Sn16NbY7 (space group P-1)
functional: r2SCAN
modulus of rigidity: 41 GPa
tensile modulus: 102 GPa

SnCaAs2 (space group R-3m)
functional: r2SCAN+rVV10
modulus of rigidity: 36 GPa
tensile modulus: 91 GPa

GeB39P40 (space group P-4)
functional: r2SCAN+rVV10
modulus of rigidity: 149 GPa
tensile modulus: 346 GPa

PtRhTa (space group Pnma)
functional: r2SCAN
modulus of rigidity: 56 GPa
tensile modulus: 157 GPa

Ra2GeO4 (space group Cmce)
functional: r2SCAN
modulus of rigidity: 20 GPa
tensile modulus: 55 GPa

BaB2O4 (space group R-3c)
functional: r2SCAN
modulus of rigidity: 16 GPa
tensile modulus: 43 GPa
observed: BaB2O4 (phase not stated): shear modulus 11 GPa, Young's modulus 30 GPa

ZnGe8N10 (space group R-3)
functional: r2SCAN
modulus of rigidity: 32 GPa
tensile modulus: 75 GPa

arsenopyrite-type FeAsSe
functional: r2SCAN
modulus of rigidity: 112 GPa
tensile modulus: 263 GPa

Sc5O7 (space group C2/m)
functional: r2SCAN
modulus of rigidity: 94 GPa
tensile modulus: 242 GPa

Be2Ge2AsP3 (space group C2)
functional: r2SCAN
modulus of rigidity: 68 GPa
tensile modulus: 161 GPa

TiTa2CO2 (space group Amm2)
functional: r2SCAN
modulus of rigidity: 149 GPa
tensile modulus: 376 GPa

Sn3Te2Se (space group P-3m1)
functional: r2SCAN+rVV10
modulus of rigidity: 32 GPa
tensile modulus: 79 GPa

La3CTe (space group Pnma)
functional: PBEsol
modulus of rigidity: 24 GPa
tensile modulus: 63 GPa

MgCaTe2 (space group Fd-3m)
functional: r2SCAN+rVV10
modulus of rigidity: 28 GPa
tensile modulus: 71 GPa

Mn5V3Si16 (space group P21/m)
functional: r2SCAN
modulus of rigidity: 160 GPa
tensile modulus: 378 GPa

Sn2Pd4K2Cs (space group Fmm2)
functional: PBEsol
modulus of rigidity: 6 GPa
tensile modulus: 16 GPa

sodium tetrasilicate (space group P-1)
functional: r2SCAN+rVV10
modulus of rigidity: 24 GPa
tensile modulus: 57 GPa

Ru3TiHfMg (space group P3m1)
functional: r2SCAN
modulus of rigidity: 83 GPa
tensile modulus: 217 GPa

Zr2VCo2IrGeBi2 (space group Imm2)
functional: r2SCAN
modulus of rigidity: 68 GPa
tensile modulus: 176 GPa

Y3NaSi4 (space group Pmmn)
functional: r2SCAN
modulus of rigidity: 51 GPa
tensile modulus: 122 GPa

Al2Ga3La3O12 (space group Ia-3d)
functional: r2SCAN
modulus of rigidity: 86 GPa
tensile modulus: 220 GPa

BeAl4B2O10 (space group P21/c)
functional: r2SCAN
modulus of rigidity: 157 GPa
tensile modulus: 387 GPa

HfSc3C2 (space group P-3m1)
functional: LDA
modulus of rigidity: 59 GPa
tensile modulus: 146 GPa

Ti6KC4O4 (space group P21/m)
functional: r2SCAN
modulus of rigidity: 62 GPa
tensile modulus: 159 GPa